DFT results

formula	symmetry	theory	result	expt.
RbIn₃S₄	I422, no. 97	r2SCAN+rVV10	formation energy per atom -0.85 eV per atom	-
PbMnO₃ (lead manganite)	P6₃/mmc, no. 194	DFT (PBE)	formation energy per atom -1.43 eV per atom	-
pyrite-type platinum diphosphide	Pa3̄, no. 205	r2SCAN meta-GGA	elastic shear modulus 133 GPa; Young's modulus 324 GPa	-
Cu₃FeS₄	P2₁/m, no. 11	DFT (PBE)	magnetic moment per atom 0.00 μ_B/atom	-
LiPbCuO₄	Imma, no. 74	r2SCAN meta-GGA	formation energy per atom -1.06 eV per atom	-
TiSiO₄ (titanium orthosilicate)	P6₃mc, no. 186	HSE06 hybrid DFT	calculated energy gap 5.85 eV	-
MnCl2·2H2O	C2/m	r2SCAN+rVV10	formation energy per atom -1.29 eV per atom	formation enthalpy = -261 kcal/mol for MnCl2(H2O)2 (298 K)
fluorite urania	-	r2SCAN meta-GGA	calculated Eg (direct) 0.46 eV	band gap = 2.3 eV